DFT results

Mg2ThS4 (space group Cmmm) | r2SCAN meta-GGA | lowest Γ-point phonon frequency excluding acoustic modes (imaginary reported as negative) 51.62 1/cm | mean high-frequency relative permittivity 5.278 | n_∞ (orientational average) 2.297
indium gallium zinc oxide (space group R3m, rhombohedral), uniaxial ε_[11̄00] = +1.5%, ε_⊥ = 0 | DFT (PBEsol) | lowest Γ-point phonon frequency excluding acoustic modes (imaginary reported as negative) 87.03 1/cm